Computed values

crystal & space group & method & remark & result \\
\hline
NiAuGe2 & P-3m1 & DFT-r2SCAN & - & spectral extent of optical hyperbolicity 0.00 eV; mean imaginary dielectric constant ε₂ due to interband transitions at wavelengths of 800 to 2500 nm 40 \\
CuMn5(PO4)4 & P21 & r²SCAN+U & - & distance to the convex hull 17 meV/atom; crystal density 3.83 g/cc \\
RbLaSeS & R3m & r²SCAN+rVV10 & - & V/N 31.9 Å³/atom \\
Li2CaMnCl6 & R3 & r²SCAN+U & - & J_s 0.27 T \\
YO2 & P-1 & DFT-r2SCAN & - & incompressibility 133 GPa \\
CoPd7 & I4/mmm & DFT-r2SCAN & - & site-resolved magnetic moment (Co) 2.36 μ_B \\
BiSn3Te4 & R-3m & r²SCAN+rVV10 & - & N(E_F) with SOC 0.46 per eV per atom \\
Ti2CoAs & P21/m & DFT-r2SCAN & - & magnitude of C_Q(As) 13.1 MHz; As NQR frequency ν_NQR (highest line) 6.91 MHz \\
LiPrHf2N4 & Cmcm & DFT-r2SCAN & 4f levels left out & distance to the convex hull 0.0 meV/atom; crystal density 9.57 g/cc; SOC-corrected formation energy -1.702 eV per atom \\
SrRhC2 & Amm2 & DFT-r2SCAN & - & Bader volume averaged over Sr sites 17.5 Å³; Bader volume averaged over Rh sites 20.2 Å³; Bader volume averaged over C sites 12.2 Å³ \\
Pb6LaO7Cl & C2/m & r²SCAN+rVV10 & - & nearest-neighbour bond length d(Pb–O) 2.16 Å; nearest-neighbour bond length d(La–O) 2.52 Å; nearest-neighbour bond length d(Pb–Cl) 3.15 Å \\
Mg5PdIn2 & I4/mmm & DFT-r2SCAN & - & interband part of Im ε(ω) at a photon energy of 0.5 eV 91; interband part of Im ε(ω) at a photon energy of 0.75 eV 68; interband part of Im ε(ω) at a photon energy of 1 eV 34; interband part of Im ε(ω) at a photon energy of 1.25 eV 27; interband part of Im ε(ω) at a photon energy of 1.5 eV 32; interband part of Im ε(ω) at a photon energy of 2 eV 17 \\
Pt2MnGe & Cmcm & DFT-r2SCAN & - & magnitude of C_Q(Ge) 38.4 MHz; Ge NQR frequency ν_NQR (highest line) 6.29 MHz \\
Ba2AuP & R3m & r²SCAN+rVV10 & - & ΔE(VB1–VB2) 0.00 eV \\
ordered NiGe0.75Si0.25 & P21/m & DFT-r2SCAN & - & Ni-3d N(E_F) per eV per Ni atom 0.28; Ge-4s N(E_F) per eV per Ge atom 0.053; Ge-4p N(E_F) per eV per Ge atom 0.19; Si-3p N(E_F) per eV per Si atom 0.18 \\
Ca6SbSe4 & Cmcm & r²SCAN+rVV10 & - & EFG V_zz (Sb) -13.9 ×10²¹ V/m²; quadrupole asymmetry parameter for antimony 0.77; magnitude of C_Q(Sb) 182 MHz; Sb NQR frequency ν_NQR (highest line) 50.1 MHz \\
K3GdI6 & C2 & r²SCAN+rVV10 & - & spin splitting between the valence band edges 0.07 eV; E_CBM(opposite spin) − E_CBM 0.89 eV \\
YScPd4Ga2 & P-6m2 & DFT-r2SCAN & - & V/N 17.8 Å³/atom \\
LiTh2(PO4)3 & Cc & DFT-r2SCAN & - & average Bader charge of Li 0.93 e; average Bader charge of Th 2.95 e; average Bader charge of P 3.88 e; average Bader charge of O -1.54 e \\
VNi9Ge2 & P4/mmm & DFT-r2SCAN & - & net magnetic moment μ 0.00 μB/atom \\
SrLaCrSnO6 & Pc & r²SCAN+U & - & avg. spin mag. moment per Cr (own + induced) 3 μ_B \\
Ca6SbO8 & Fm-3m & DFT-r2SCAN & - & incompressibility 104 GPa \\
Rh4PtZn2Sn & P4/mmm & DFT-r2SCAN & - & bare intraband plasma frequency ħω_p 2.66 eV; smallest principal value of unscreened ħω_p 2.60 eV; plasmonic FOM (−Re ε/Im ε) at 633 nm 0.16; solar absorptance α_s (opaque) 39 %; T_lum (film thickness 10 nm) 18 %; spectral extent of optical hyperbolicity 0.00 eV \\
C12H8CuN8NiO4 & C2/c & r²SCAN+rVV10 & - & single-crystal elastic constant C11 69.3 GPa; single-crystal elastic constant C12 50.0 GPa; single-crystal elastic constant C13 18.0 GPa; single-crystal elastic constant C22 58.3 GPa; single-crystal elastic constant C23 7.6 GPa; single-crystal elastic constant C33 17.4 GPa \\
CrV3O8 & Cm & r²SCAN+U & - & single-crystal elastic constant C46 -4.8 GPa \\
Y4Rh9Ge5 & R-3m & DFT-r2SCAN & - & nearest-neighbour bond length d(Rh–Ge) 2.46 Å; nearest-neighbour bond length d(Y–Rh) 3.07 Å; nearest-neighbour bond length d(Y–Ge) 3.20 Å \\
ZnGeF6 & R-3 & DFT-HSE06 & - & theoretical band gap 7.27 eV \\
YCo2B2C & I4/mmm & DFT-r2SCAN & - & Y 4d PDOS per atom integrated over occupied states 1.9; yttrium 4d band centre (filled states only, Fermi level at zero) -3.71 eV; Co 3d PDOS per atom integrated over occupied states 7.8; cobalt 3d band centre (filled states only, Fermi level at zero) -2.10 eV; B 2p PDOS per atom integrated over occupied states 2.6; boron 2p band centre (filled states only, Fermi level at zero) -4.39 eV \\
TlInThCl6 & P-31c & r²SCAN+rVV10 & - & average Bader charge of Tl 0.80 e; average Bader charge of In 0.83 e; average Bader charge of Th 2.61 e; average Bader charge of Cl -0.71 e \\
RbLuBeS3 & Cmcm & DFT-r2SCAN & - & Bader volume averaged over Rb sites 27.8 Å³; Bader volume averaged over Lu sites 13.4 Å³; Bader volume averaged over Be sites 2.2 Å³; Bader volume averaged over S sites 33.2 Å³ \\
Ni2Ti3V(PO4)6 & P1 & DFT-HSE06 & - & theoretical E_g^dir 1.52 eV \\
Ce3Ti2N6 & I4/mmm & r²SCAN shifted to the HSE06 gap & - & refractive index at 589 nm (E ⊥ c) 3.34; refractive index for 589 nm light polarised parallel to the c-axis 3.16 \\